The reaction O-GaMe2* + H2O → O-GaMe(OH)* + CH4 (co-reactant's ligand exchange; following O-H* + GaMe3 → O-GaMe2* + CH4; the grafted Ga is bonded to one O and one OH of the surface) on hydroxylated monoclinic HfO2(-111), with 2.3 terminal OH and 2.3 bridging OH per nm² (1.31 nm² cell) was studied in r2SCAN+rVV10 (remark: not checked against measurements), where its E(pre-reaction complex) − E(surface) − E(gas-phase reactant) equals -1.43 eV, its reaction energy with reactants and products at infinite separation equals -1.75 eV, its reaction energy from isolated reactants to adsorbed products (before desorption) equals -2.05 eV and its desorption energy E_des of the gaseous product equals 0.30 eV.
Within r2SCAN ΔSCF on r2SCAN+rVV10 geometries, an Ir atom (bonded to 5 C, and to O and 3 Ir of the surface) of intact adsorbed (1,3-cyclohexadiene)(methylcyclopentadienyl)iridium on Ir(111), with a quarter layer of O in fcc hollows (2×2) (coverage 0.98 per nm²) (remark: not checked against measurements; partly dissociated, with a bond stretched by over 18%; a bond of the surface opens; less sure for a transition metal in a compound) is found to have a core-level Ir 4f7/2 binding-energy shift (relative to Ir bonded to 9 C in gaseous Ir(MeCp)(chd), after adding the adsorbate-free surface's work function) of 0.22 eV, an initial-state part of the Ir 4f7/2 shift (relative to Ir bonded to 9 C in gaseous Ir(MeCp)(chd), after adding the adsorbate-free surface's work function) of 2.75 eV and a final-state (screening) part of the Ir 4f7/2 shift (relative to Ir bonded to 9 C in gaseous Ir(MeCp)(chd), after adding the adsorbate-free surface's work function) of -2.53 eV.
Within harmonic transition-state theory on r2SCAN+rVV10//rev-vdW-DF2, the reaction HfCp(NH)Cl* → Hf(HCl)CpN* on Hf/N-terminated HfN(100) (remark: the same calculation in rev-vdW-DF2 missed its lab check on barriers; probably too high; no saddle, and the path may rise further; a reactant or product has no intact minimum) is found to have a log10 k_fwd (s⁻¹) at 200 °C of -25.9, a log10 k_fwd (s⁻¹) at 300 °C of -18.9 and a log10 k_fwd (s⁻¹) at 400 °C of -13.9.
Within r2SCAN+rVV10 on r2SCAN geometries, amorphous InGaZnO4 with one added Cr atom (E_F = E_g/2 above the VBM) (remark: not checked against measurements; a learned potential made the glass) is found to have an energetically favoured charge state of 3 e.
The W solute atom at the (0001) surface of Ru (P63/mmc) (B ledge (close-packed, triangular-microfacet riser) in an alternating A/B step train on the (01-19) vicinal plane, not reconstructed, 10.5 Å mean terrace width, one W for each 8.1 Å of ledge) was studied in r2SCAN+rVV10 on rescaled PBEsol geometries (remark: this method missed its lab check), where its step-edge binding energy E_b (most favourable terrace site to most favourable step site, positive for attraction to the step) equals 0.32 eV, its change in step formation energy per unit length when W moves from a terrace site to a step site equals -39 meV/Å, its dilute-limit Boltzmann estimate of log10(best step site occupancy/best terrace site occupancy) at 25 °C equals 5.4, its dilute-limit Boltzmann estimate of log10(best step site occupancy/best terrace site occupancy) at 200 °C equals 3.4 and its dilute-limit Boltzmann estimate of log10(best step site occupancy/best terrace site occupancy) at 400 °C equals 2.4.
The reaction Si-O + CH3OH → Si-OCH3 + H-O of one molecule with one Si-O bond in Si28B6P4O75 model of BPSG with three B and two P for every 14 Si (at one 1.64 Å bond picked for a low product, with the attacked Si bonded to 4 O, and the leaving O to 1 P and 1 Si at an angle of 137° to the bond, at the transition state) was studied in r2SCAN+rVV10 (remark: the glass is a bond-switching model), where its imaginary-mode wavenumber with the rest of the host held rigid equals 66 cm-1, its internuclear distance r between the attacked silicon and the leaving oxygen equals 2.14 Å, its Si–O distance (attacked atom to the molecule's O) equals 1.77 Å, its distance between the O of the molecule and the transferred H equals 1.05 Å and its r(leaving O···transferred H) equals 1.41 Å.
the neutral aqueous hydrolysis of Si(OH)3-F at the Si–F bond (associative route in pure H₂O, 4 explicit waters in addition to the reactants) was studied in DLPNO-CCSD(T)/CBS//B3LYP-D4 plus ωB97M-V/SMD solvation (remark: this method missed its lab check; in ωB97M-V/SMD it lies below a neighboring minimum, so is no barrier from that side), where its ΔG‡(TS2, H transfer) measured from the separated reactants at 25 °C equals 49.7 kJ/mol.
The etch step *CoF + *F → CoF2(g) (the Co is an adatom, and takes F from the terrace) on Co(0001) with 1.2 F per nm² on its terrace (0.84 nm² cell) was studied in RPBE//r2SCAN+rVV10 (remark: not checked against measurements; its electronic state is in doubt; the open-shell product is less sure), where its E_a,overall (largest rise from any state to a later one, incl. desorption) equals 1.78 eV.
Within rev-vdW-DF2, the band of the rock of CH3 bonded to O (6 modes per cell) at the reacting site after the step Hf-O-H* + Ti(OMe)4 → Hf-O-Ti(OMe)3* + MeOH (earlier: HfCl4 binds at O-H and loses Cl as HCl, then H2O replaces the grafted group's Cl with OH, releasing HCl (three times)) on Q³ α-cristobalite SiO2(101) surface (4.9 SiOH nm⁻²) (cell area 1.6 nm²) (remark: not checked against measurements; the product may have lower forms) is found to have a per-cell infrared absorption intensity for light polarized normal to the surface of 62 km/mol.
Within DFT (r2SCAN), cadmium sulfide (CdS) (P63mc) (wurtzite, uniaxial tension along [0001], all other stress components relaxed) is found to have a Cd-S bond length (most elongated bond of this type) under a tensile strain of 20% of 3.056 Å.
Within rev-vdW-DF2, the reaction Mo((CH3)3CN)2Cl2* → Mo((CH3)3CN)2Cl* + Cl* on Mo(110) precovered with 14.3 Zn per nm² (surface cell area 1.75 nm²) (remark: this method missed its lab check on clean surfaces' barriers; an adsorbed state may be short-lived) is found to have an E_a from the adsorbed reactant of 0.01 eV.
Within r2SCAN+rVV10, an orthorhombic (Pca2_1) Hf0.5Zr0.5O2(001) ferroelectric capacitor with O-terminated RuO2(100) electrodes at zero bias (8 cation planes thick, ordered alloy, rutile RuO2 strained to fit the film, abrupt single-domain model, polarization counted from cubic fluorite, with 1/2 O added and 1/2 H added for each outermost cation at its top interface, polarized away from the top interface, planes counted from the interface that the polarization points away from) (remark: not checked against measurements; the film became distorted at an interface) is found to have an out-of-plane polar off-centering of cations relative to anions in cation plane 7 of 0.18 Å.
An added Si atom in CoSi2 (Fm-3m) (having taken the site of one Co, which it pushed off) was studied in PBEsol + dilute-defect thermodynamics (remark: not checked against measurements), where its E_f,eff (low T, stoichiometric composition) equals 1.26 eV.
The etch step F(g) → F (on the site's own C), with the surface's C-C parted (the first reaction of F• near the C-C back bond of (*C)2(*CF)CF) on diamond(100)-(2×1), with one F on each dimer atom (1.01 nm² cell) was studied in HSE06-D3(BJ)//r2SCAN+rVV10 with a ωB97M-V cluster correction (remark: not checked against measurements), where its E_ads of the reactant prior to reaction (more negative = stronger binding) equals -0.01 eV and its ΔE from the separated reactants to the product equals 1.55 eV.
a single Pb adatom on bare NiSi(010), in the setting Pnma, whose b is the shortest axis was studied in transition-state theory on rev-vdW-DF2 with r2SCAN+rVV10's prefactor (remark: the same calculation in r2SCAN+rVV10 missed its lab check on barriers; the thin slab distorts; the surface is metastable, as it has a lower form), where its Γ_hop per path in the easiest direction at 25 °C equals 4600 s⁻¹, its Γ_hop per path in the easiest direction at 100 °C equals 240000 s⁻¹, its Γ_hop per path in the easiest direction at 250 °C equals 2.1e+07 s⁻¹ and its Γ_hop per path in the easiest direction at 400 °C equals 2.6e+08 s⁻¹.
Within r2SCAN+rVV10, the reaction Al-O + HF → Al-F + H-O of one molecule with one Al-O bond in MgAl2O4 with an amorphous structure (for cleavage of an individual 1.76 Å Al–O bond chosen for a low-lying transition state, target Al bearing 4 O, departing O shared by 2 Al and 1 Mg at 109° and 151° to that bond) (remark: barely checked against measurements; a learned potential made the glass; other bonds change too; probably about 0.2 eV too low, to judge by coupled cluster on molecules; the search is unsure in glasses with a metal; the attacked bond doesn't fully break; a higher saddle may lie on the way) is found to have a relative TS energy ΔE_TS (w.r.t. the gas-phase reactant and guest-free glass) of -0.50 eV.